When MgAu₂CoC (space group P4/mmm) (lattice fixed to that of MgRh₂CoC) is calculated with r2SCAN meta-GGA, the bulk modulus B0 is 290 GPa.
When ZrPd₂In (space group P4/mmm) is calculated with HSE06 hybrid DFT, the bulk modulus B0 is 120 GPa.
When RaSnH6 (space group R-3) is calculated with DFT (PBEsol), the bulk modulus B0 is 31 GPa.
We ran DFT (PBEsol) on LiZrCoSi (space group F-43m) and found that its bulk modulus B0 is 152 GPa.
We ran SevenNet-0 (machine-learned potential) on TaW4Mo4 (space group I4/mmm) and found that its bulk modulus B0 is 258 GPa.
When HfS2 (space group P-3m1) (on the lattice of HfSe2) is calculated with optB88-vdW, the bulk modulus B0 is 14 GPa. When unstrained HfS2 (P-3m1) is measured, the bulk modulus is 31.9 GPa.
When TiFeIr₆ (space group P-6m2) is calculated with DFT (PBEsol) (remark: not the ground state), the bulk modulus B0 is 313 GPa.
When Mg₂InN (space group R-3m) is calculated with BEEF-vdW, the bulk modulus B0 is 59 GPa.
When YRu₂Cu₃ (space group P6/mmm) is calculated with HSE06 hybrid DFT, the bulk modulus B0 is 149 GPa.
We ran SevenNet-l3i5 (machine-learned potential) on SrPtCu₄ (space group P-6m2) and found that its bulk modulus B0 is 90 GPa.
We ran DFT (PBEsol) on FePd3Au (space group Cmcm) and found that its bulk modulus B0 is 193 GPa.
When CoAg3 (space group Pm-3m) is calculated with EAM (force field), the bulk modulus B0 is 126 GPa.
When PdCu₂Li₂ (space group R-3m) (lattice fixed to that of PdCu₂Zn₂) is calculated with PET-OMat-S (machine-learned potential), the bulk modulus B0 is 52 GPa.
We ran PET-OMAD-S (machine-learned potential) on Mg₅Cd (space group Amm2) (lattice fixed to that of Mg₅In) and found that its bulk modulus B0 is 34 GPa.
When Cd5MnPt6 (space group Immm) is calculated with SevenNet-0 (machine-learned potential), the bulk modulus B0 is 150 GPa.
When Cu5RuAl6 (space group Cmmm) is calculated with DFT (PBEsol), the bulk modulus B0 is 147 GPa.
We ran vdW-DF2 on PtCuO₂ (space group P2/m) and found that its bulk modulus B0 is 123 GPa.
We ran PET-OMat-S (machine-learned potential) on Mg5PrLu2 (space group I4/mmm) and found that its bulk modulus B0 is 39 GPa.
When AlSF (space group P-1) is calculated with rev-vdW-DF2, the bulk modulus B0 is 31 GPa.
We ran r2SCAN meta-GGA on lithium hexafluorohafnate (space group P-31m) and found that its bulk modulus B0 is 67 GPa.
We ran DFT (PBEsol) on Zr₂CoNiSi₂ (space group R-3m) and found that its bulk modulus B0 is 146 GPa.
When Pb₄Sn₂SeTe₅ (space group P3m1) is calculated with MACE-MPA-0 (machine-learned potential), the bulk modulus B0 is 36 GPa.
When A15 Mo₃Ge is calculated with HSE06 hybrid DFT, the bulk modulus B0 is 268 GPa.
When Cu₂SiSe₃ (space group Cc) is calculated with DFT (PBEsol), the bulk modulus B0 is 75 GPa.
We ran DFT (PBEsol) on CsK5Sb2 (space group P3m1) and found that its bulk modulus B0 is 12 GPa.
When Mg₂PbF₆ (space group P-31m) is calculated with r2SCAN meta-GGA, the bulk modulus B0 is 77 GPa.
When Hg₂Mn₃Se₄Te (space group Imm2) is calculated with MACE-MPA-0 (machine-learned potential), the bulk modulus B0 is 40 GPa.
When UAu₄Al (space group F-43m) is calculated with MACE-MPA-0 (machine-learned potential), the bulk modulus B0 is 104 GPa.
We ran HSE06 hybrid DFT on Y2Ni3 (space group Cmce) and found that its bulk modulus B0 is 101 GPa.
We ran PET-OMat-S+D3(BJ) (machine-learned potential) on MgAgScSe₃ (space group Cm) and found that its bulk modulus B0 is 51 GPa.
We ran r2SCAN meta-GGA on α-diplatinum silicide and found that its bulk modulus B0 is 228 GPa.
When Zr3Co2Cu3 (space group P-62m) is calculated with MACE-MPA-0 (machine-learned potential), the bulk modulus B0 is 134 GPa.